Calculated properties

Experiment gives unstrained HfO2 (amorphous) a band gap of 5.7 eV (electron energy loss spectroscopy). LDA predicts that antipolar orthorhombic hafnium oxide (under biaxial strain of -0.8% in the (001) plane) has a computed E_gap of 3.81 eV.
GGA-PBEsol gives MgGeTi2O6 (#146) ((11-20)-plane biaxial strain: +3%, cell clamped out of plane) a mh* (harmonic average over directions) of 4.667 m_0, an E_strain of 16.43 meV atom⁻¹ and a half-trace of the in-plane stress tensor (compression negative) of 7.655 GPa.
GGA-PBEsol gives SiWO5 (#6) ((001)-plane biaxial strain: +1.5%, cell clamped out of plane) a computed Eg (direct) of 2.507 eV.
GGA-PBE predicts that In2Ga2AlN5 (#20) has an atomic volume of 13.1 A^3/atom.
In experiments on MgSiN2 (Pna21), the density is 3140 kg/m³ (ceramic, 300 K). GGA-PBEsol predicts that magnesium silicon nitride (MgSiN2) (#156) has a density of 3.074 g/cc, a mean distance to the closest neighbouring atom of 1.783 angstrom, a length of lattice vector a of 3.083 angstrom, a length of lattice vector c of 5.276 angstrom and an average Si-site bond length (first coordination sphere) of 1.641 angstrom.
GGA-PBE predicts that GaAlP2 (R3m) has a formation energy of -0.53 eV atom⁻¹.
LDA gives a free-standing 2D crystal of LaTe2I2 (cell parameters taken from HfTe2I2) an electron affinity (EA) of 5.17 eV.
LDA predicts that MoSeTe (#164) has a computed Eg (direct) of 1.213 eV.
GGA-PBE gives GaYAs2 (#156) (remark: doubtful: the gap is so narrow that the bands may be inverted) a mh* (harmonic average over directions) of 1.703 m_0.
GGA-PBEsol predicts that LiIn2Sn (Fm-3m) (remark: doubtful) has a Fermi-surface average of vF of 6.665 10⁵ m/s.
GGA-PBE gives GaSb3N4 (P-43m) a formation energy of 0.75 eV atom⁻¹.
PBE+D3(BJ) gives hafnium disulfide (HfS2) (#186) a computed Eg (direct) of 1.883 eV.